compound  system  method  length of the defect's shortest C-C bond [angstrom]  mean B–C distance (defect B to 3 C neighbours) [angstrom]
3C-silicon carbide  Si-site B paired with a C-on-Si antisite, 3C polytype, charge state 0, point group Cs  RPBE at r2SCAN's lattice  1.583  1.651